DFT results

* glassy Ge₀.₄₉Se₀.₂₂Te₀.₂₂Sb₀.₀₇: r2SCAN+rVV10 (remark: a learned potential made the glass) harmonic heat capacity (100 K) 0.204 J/(g K), harmonic heat capacity (150 K) 0.238 J/(g K), harmonic heat capacity (200 K) 0.254 J/(g K), harmonic heat capacity (250 K) 0.262 J/(g K), harmonic heat capacity (300 K) 0.267 J/(g K), harmonic heat capacity (400 K) 0.272 J/(g K)
* amorphous Co72Ta12B11Fe5: r2SCAN meta-GGA (remark: a learned potential made the glass) harmonic heat capacity (500 K) 0.350 J/(g K), harmonic heat capacity (600 K) 0.355 J/(g K)
* amorphous Si58Al33Ca9 oxide: r2SCAN+rVV10 (remark: a learned potential made the glass) harmonic heat capacity (500 K) 0.970 J/(g K), harmonic heat capacity (600 K) 1.03 J/(g K)
* glassy Si₀.₅₁Ba₀.₃₁Ge₀.₁₁B₀.₀₇O₁.₆₆: r2SCAN+rVV10 (remark: a learned potential made the glass) harmonic heat capacity (500 K) 0.596 J/(g K), harmonic heat capacity (600 K) 0.626 J/(g K)